{"compound": "tungsten ditelluride", "system": "2D form", "method": "HSE06@PBE", "remark": "doubtful: the step to a band edge, which was taken from another method's bands, may not hold here", "theoretical bandgap energy [eV]": 1.60}